Computed values

Compound & Space group & Case & Functional & Remark & Principal ¹⁹⁷Au hyperfine value (smallest in size) [MHz] & Principal ¹⁹⁷Au hyperfine value (middle in size) [MHz] & Principal ¹⁹⁷Au hyperfine value (largest in size) [MHz] & Core-polarization part of the isotropic ¹⁹⁷Au hyperfine coupling [MHz] \\
\hline
diamond cubic Si & Fd-3m & Au on Si's site next to Sn on Si's site, charge 0, spin 1/2, about Cs symmetry, nucleus: Au with 3 Si at 2.36 to 2.40 Å and 1 Sn at 2.67 Å, part of the defect, 2.4 Å from the atom with the most spin & HSE06 & transition-metal guests' couplings missed their lab check; the orbital term is left out, and may be large & 8.19 & -43.0 & -58.5 & -3.84 \\